Simulation summary

HSE gives the (10-11) surface of GeSi5 (R32) (11.1 Å film, hydrogen-capped) a calculated lowest direct band-gap energy E_dir of 2.168 eV and a surface energy referenced to the bulk and molecular H2 of 0.250 J/m². HSE gives a neutral vacant Sc site (Vac_Sc) in cubic Cu1 Ni4 Sc1 (No. 216) (24-atom host supercell) a D(E) averaged from about 0.4 eV below to about 0.4 eV above EF of 0.635 states/eV per atom. r²SCAN gives cubic F6 Fe1 Y1 (No. 225) a lattice parameter a of 8.209 Å, a D_calc of 3.106 g cm⁻³, a mean NN distance of 1.962 Å and a shortest interatomic distance of 1.932 Å. HLE17 predicts that Au substituting for Ni in 2H-BaNiO3 (P63/mmc) (1 in 6) has a calculated maximum gap around the Fermi energy of 1.209 eV and a calculated gap between the highest occupied and lowest unoccupied levels of 0.000 eV.